At the LDA level, ordered MoS1.5Te0.5 (P3m1) (+0.5% uniaxial strain along [11-20]) shows a V/N of 18.7 A^3/atom.
At the GGA-PBEsol level, ordered Sc0.6In0.4N (C2/m) shows a V/N of 11.8 A^3/atom.